Calculated properties

Within r²SCAN, Ir<sub>8</sub>Ni (space group I4/mmm) (+1.5% strain applied along the [100] axis) is found to have a volume of 14.0 Å³ per atom.